First-principles data

Within transition-state theory on ωB97M-V//r2SCAN+rVV10, the reaction O-H* + AlMe2(OiPr) → O-AlMe(OiPr)* + CH4 (AlMe2(OiPr) = isopropoxodimethylaluminium) on SiOCH, modeled as methylated amorphous SiO2 with 2.8 Si-CH3 and 1.4 OH per nm² (A = 1.45 nm², P = 10 Pa) (remark: r2SCAN+rVV10 missed its lab check on sticking probabilities; one patch of a glass that a learned potential made; the slab may have a lower form; with estimated vibrations) is found to have a log10 of the rate constant of the reaction from the adsorbed state in s⁻¹ (250 °C) of 4.1.